At the LDA level, a (11-20)-oriented α-AgGaO$_2$ surface (6.0 Å thick layer) (remark: doubtful: it includes the strain energy of another functional's geometry) shows a surface energy of 1.20 J/m2.
At the r2SCAN level, a (010)-oriented Zr$_3$TiN$_2$ surface [#38] (15.4 Å thick layer) shows a surface energy of 2.32 J/m2.
At the rigid-ion Morse (force field) level, the (001) surface plane of karrooite (MgTi$_2$O$_5$) (5.0 Å thick layer) shows a surface energy of 1.44 J/m2.
According to LDA, a (110)-oriented Fe$_3$CoB$_2$ surface [#42] (5.3 Å thick layer) has a surface energy of 3.45 J/m2.
According to PBEsol, the (010) surface of HfWO4 [Cmmm] (3.5 Å film) has a surface energy of 1.23 J/m2.
According to PBE, a (100)-oriented HfZrTi$_2$O$_8$ surface [#119] (10.2 Å thick layer) has a surface energy of 0.64 J/m2.
According to PBEsol, the (100) surface of LaNi2P2 [I4/mmm] (4.0 Å film) has a surface energy of 1.47 J/m2.
According to MACE-MPA-0 (machine-learned potential), a (010)-oriented In$_2$Ga$_2$P$_3$Bi surface [#8] (8.2 Å thick layer) has a surface energy of 0.40 J/m2.
According to r2SCAN+D3(BJ), a (010)-oriented In$_3$P$_2$Sb surface [#44] (12.9 Å thick layer) (remark: doubtful: it includes the strain energy of another functional's geometry) has a surface energy of 0.83 J/m2.
According to PBEsol+D3(BJ), a (111)-oriented vacancy-ordered double perovskite Cs$_2$SnCl$_6$ surface (6.2 Å thick layer) (remark: doubtful: it includes the strain energy of another functional's geometry) has a surface energy of 0.18 J/m2.
According to PBE, a (110)-oriented MoGeSi surface [#107] (6.9 Å thick layer) (remark: doubtful: it includes the strain energy of another functional's geometry) has a surface energy of 1.88 J/m2.
At the PET-OMat-S (machine-learned potential) level, a (110)-oriented bct In surface (17.1 Å thick layer) shows a surface energy of 0.29 J/m2. Experimentally, In (I4/mmm) has a mean surface energy of 0.63 J/m² (generally measured just below melting point).
According to LAK, a (11-20)-oriented delafossite AgInO$_2$ surface (6.6 Å thick layer) (remark: doubtful: it includes the strain energy of another functional's geometry) has a surface energy of 1.03 J/m2.
According to TPSS, the (11-20) surface of Cd3Se2Te [P3m1] (6.6 Å film) (remark: doubtful: it includes the strain energy of another functional's geometry) has a surface energy of 0.23 J/m2.
At the WC level, a (001)-oriented NaCl-type AgCl surface (13.6 Å thick layer) (remark: doubtful: it includes the strain energy of another functional's geometry) shows a surface energy of 0.19 J/m2.
According to r2SCAN, a (100)-oriented GaAl$_2$P$_3$ surface [#119] (3.9 Å thick layer) (remark: doubtful: it includes the strain energy of another functional's geometry) has a surface energy of 0.79 J/m2.
According to PET-MAD-S 1.6 (machine-learned potential), the (110) surface of NbRu2Al [P4/mmm] (6.6 Å film) has a surface energy of 2.58 J/m2.
According to r2SCAN, a (110)-oriented ZrTiSi$_4$ surface [#22] (4.3 Å thick layer) (remark: doubtful: it includes the strain energy of another functional's geometry) has a surface energy of 1.79 J/m2.
At the PBE level, a (010)-oriented Ge$_2$SiN$_4$ surface [#11] (4.6 Å thick layer) shows a surface energy of 2.24 J/m2.
According to CHGNet 0.3.0 (machine-learned potential), a (001)-oriented Mo$_4$GaS$_8$ surface [#216] (14.7 Å thick layer) has a surface energy of 0.25 J/m2.
According to PBE, a (111)-oriented vacancy-ordered double perovskite Cs$_2$TeCl$_6$ surface (18.1 Å thick layer) has a surface energy of 0.06 J/m2.
According to PBE, a (001)-oriented CoPtGeSi surface [#4] (11.0 Å thick layer) has a surface energy of 1.00 J/m2.
At the WC level, a (0001)-oriented WRu$_3$ surface [#194] (8.6 Å thick layer) (remark: doubtful: it includes the strain energy of another functional's geometry) shows a surface energy of 2.76 J/m2.
At the PBEsol level, a (010)-oriented monoclinic NaOH surface (5.1 Å thick layer) shows a surface energy of 0.50 J/m2.
According to MEAM (force field), a (110)-oriented Mo surface [#229] (11.1 Å thick layer) has a surface energy of 2.84 J/m2. In the lab, Mo (bcc, Im-3m) shows a mean surface energy of 2.2 J/m².
According to SevenNet-0 (machine-learned potential), a (100)-oriented Cr$_3$Fe$_4$ surface [#12] (12.4 Å thick layer) has a surface energy of 2.41 J/m2.
According to MACE-MPA-0 (machine-learned potential), the (001) surface of tetragonal WSi2 [I4/mmm] (7.9 Å film) has a surface energy of 2.30 J/m2.
According to EAM (force field), a (11-20)-oriented TiAl surface [#187] (7.1 Å thick layer) has a surface energy of 1.26 J/m2.
At the AM05 level, the (001) surface of moganite (SiO2) [C2/c] (13.7 Å film) (remark: doubtful: it includes the strain energy of another functional's geometry) shows a surface energy of 2.26 J/m2. As measured, SiO2 (phase not stated) has a mean surface energy of 0.3 J/m².
At the PET-MAD-S 1.6 (machine-learned potential) level, a (11-20)-oriented Sc$_3$InN$_4$ surface [#166] (8.1 Å thick layer) shows a surface energy of 2.72 J/m2.
At the PET-MAD-S 1.6 (machine-learned potential) level, a (010)-oriented Cd$_2$HgS$_2$Se surface [#8] (6.2 Å thick layer) shows a surface energy of 0.39 J/m2.
According to PBE, a (100)-oriented TiNbO$_4$ surface [#119] (7.8 Å thick layer) (remark: doubtful: it includes the strain energy of another functional's geometry) has a surface energy of 0.53 J/m2.